Computed values

According to PET-OMAD-S (machine-learned potential), In₃AlP₂As₂ (Pmm2) has a lowest optical phonon at the zone centre (negative if imaginary) of 51.43 cm⁻¹.
At the PW91 level, InGaPSb (Pmm2) shows a lowest optical phonon at the zone centre (negative if imaginary) of 55.36 cm⁻¹.
According to PBE+D3(BJ), Ti₂SSe₃ (P3m1) has a lowest optical phonon at the zone centre (negative if imaginary) of 22.71 cm⁻¹.
According to DFT (PBEsol), CeO (Fm-3m) (-0.5% biaxial strain in the (111) plane) has a lowest optical phonon at the zone centre (negative if imaginary) of 379.4 cm⁻¹.